Simulation summary

GW (G0W0@r²SCAN) run on Cd4Zn2S3Te3 (Cm), -0.5% biaxial strain in the (001) plane finished: calculated lowest direct band-gap energy E_dir = 1.143 eV
LDA run on cubic CsHgCl3 finished: electronic DOS in a window of about ±0.2 eV centered on the Fermi energy = 0.147 states/eV per atom, arithmetic mean of the Voigt and Reuss shear moduli = 15.49 GPa, Young's modulus (Voigt–Reuss–Hill average) = 41.39 GPa, second-order elastic constant C11 = 76.18 GPa, second-order elastic constant C12 = 25.07 GPa, second-order elastic constant C44 = 10.94 GPa
PET-OMat-S (machine-learned potential) run on TaRhCo2 (P4/mmm), -3% biaxial strain parallel to (100) finished: average volume per atom = 12.6 Å3/atom
r²SCAN run on LiCuVF6 (P312) (remark: doubtful) finished: average volume per atom = 10.5 Å3/atom
r²SCAN+D3(BJ) run on Hf3S5Te (P3m1), +1.2% biaxial strain in the (0001) plane finished: calculated energy gap = 0.00 eV
r²SCAN run on Cs2RbAsF6 (Fm-3m), -2.4% biaxial strain parallel to (110) finished: E_strained − E_unstrained = 5.140 meV atom⁻¹, mean in-plane stress σ_∥ (positive = tensile) = -1.506 GPa
PET-OMat-S (machine-learned potential) run on LaRuOsSi2 (I-4m2) finished: average volume per atom = 18.0 Å3/atom
r²SCAN run on Cd3Mg3TeS3Se2 (Cm) finished: average volume per atom = 26.8 Å3/atom
PBEsol run on CdI3 (C2) (remark: doubtful) finished: conduction-band effective mass = 0.68 mₑ
r²SCAN+D3(BJ) run on C8H14O4 (P1), pressurized to 0.5 GPa (remark: doubtful) finished: directional harmonic mean hole mass ⟨1/m_h*⟩⁻¹ = 3.356 mₑ
MACE-MPA-0 (machine-learned potential) run on AgBaOH (P4/nmm) finished: enthalpy of formation = -1.17 eV per atom
HSE06 run on Pb4SSe2Te (R3m), 10% unlike-species pairs, R3m ordering finished: E − E(R3m order, 20% unlike pairs) = 0.506 meV atom⁻¹
r²SCAN run on pyrite-type PbO2 (Pa-3), +1% uniaxial strain along [111] finished: E_strained − E_unstrained = 0.674 meV atom⁻¹, uniaxial stress σ (positive in tension) = 1.901 GPa
PBEsol run on CrMn2Ni (Fm-3m) (remark: doubtful) finished: electronic DOS in a window of about ±0.2 eV centered on the Fermi energy = 1.120 states/eV per atom, mean carrier speed at the Fermi energy = 1.981 10⁵ m/s, electron spin polarization in an energy window around E_F = -55.52 %, largest single-site spin moment (m_max) = 2.417 μ_B
PBEsol run on Tl3MnCl5 (I4/mcm) finished: second-order elastic constant C44 = 11.77 GPa, largest single-site spin moment (m_max) = 4.200 μ_B, isotropic Poisson ratio (VRH) = 0.318, isotropic aggregate V_P = 2.378 km s⁻¹, shear sound speed (polycrystalline) = 1.228 km s⁻¹, Debye characteristic temperature from elastic data = 136.0 K
PBEsol run on FeCo7 (Fm-3m) finished: enthalpy of formation = 0.02 eV per atom